First-principles data

Cd2PdCa in Pnma, r²SCAN geometry, c < a < b setting / HSE06 + Boltzmann transport with a constant mean free path (remark: not checked against measurements) / Δρ⊥/ρ0 (orbital, averaged over three axes, Bλ = 100 T·nm) 4.6 % / Δρ⊥/ρ0 (orbital, averaged over three axes, Bλ = 1000 T·nm) 85 % / longitudinal Lorentz-force magnetoresistance Δρ/ρ0 (three-axis mean, B × mean free path = 100 T nm) 2.2 % / longitudinal Lorentz-force magnetoresistance Δρ/ρ0 (three-axis mean, B × mean free path = 1000 T nm) 35 %
InGaZnO4 (amorphous, bare surface), F atom (bonded to C; F-C 1.39 Å) of intact adsorbed hexafluorobutadiene, adsorption density 0.86 nm⁻² / r2SCAN+rVV10 (remark: one small patch, and a learned potential made the glass; a bond of the surface opens) / height h above the top non-H atom of the adsorbate-free slab 0.8 Å
Mo(CO)6 adsorbed on bare Ir(111), coverage 0.98 per nm², intact / r2SCAN+rVV10 (remark: at best metastable, as a reacted form is lower in r2SCAN+rVV10) / Bader charge on the adsorbate (net, positive for electron loss) -0.21 e / adsorbate-induced work function change 0.20 eV
reaction TaOI2(g) + e⁻ → TaI2⁺(g) + O(g) + 2e⁻ / B2GP-PLYP-D3(BJ)//ωB97X-D3(BJ) (remark: not checked against measurements) / thermochemical onset at 0 K 15.54 eV